ωB97X-D3(BJ) gives gaseous Al(vinyl)Cl2⁺ (doublet, cation of: dichloro(vinyl)aluminium) a zero-point energy of 1.171 eV, a lowest harmonic vibrational wavenumber of 57 cm⁻¹ and a max. harmonic vib. freq. of 3186 cm⁻¹.
ωB97X-D3(BJ) gives gaseous BCl3(NMe3)⁺ (doublet, in loosely held pieces, cation of: trichloro(trimethylamine)boron) a zero-point energy of 3.484 eV.
ωB97X-D3(BJ) predicts that gaseous Si(NMe2)2 (name: bis(dimethylamido)silicon) has a zero-point energy of 4.550 eV.
ωB97X-D3(BJ) gives gaseous SnMe(SiH3)⁻ (doublet, anion of: methyl(silyl)tin) a zero-point energy of 1.588 eV.